Task: estimate the DFT-r2SCAN result for Sc3HfZrCN4 in I4mm.
Answer: enthalpy of formation -1.93 eV atom⁻¹

Q: What does DFT-r2SCAN give for Ag3 Ga4 O8 in R-3m?
A: The density ρ is 6.48 g/cm³, the energy above the convex hull of competing phases is 85 meV per atom, the cohesive energy is 4.25 eV atom⁻¹ and the D(E_F) is 0.32 per eV per atom.

Task: estimate the r2SCAN+rVV10 result for Bi1 K1 Pb2 S2 Se2 in R-3m.
Answer: bulk modulus B 44 GPa

Q: What does r2SCAN+U give for YCu31O48 in R3?
A: The enthalpy of formation is -0.54 eV atom⁻¹.

Q: What does DFT-r2SCAN give for Hf3 N5 Sr2 in P21/m?
A: The density ρ is 9.41 g/cm³, the energy above the convex hull of competing phases is 41 meV per atom, the cohesive energy is 6.30 eV atom⁻¹ and the D(E_F) is 0.16 per eV per atom.

Task: estimate the DFT-r2SCAN result for Nb4WSiB2 in I4/mcm.
Answer: enthalpy of formation -0.72 eV atom⁻¹

Q: What does DFT-r2SCAN give for InZr6Sn16RuO48 in P-31m?
A: The bulk modulus B is 198 GPa.

Q: What does r2SCAN+U give for As1 Mo3 O16 Rb8 in P-1?
A: The modulus of rigidity (G) is 12 GPa and the elastic modulus (E) is 31 GPa.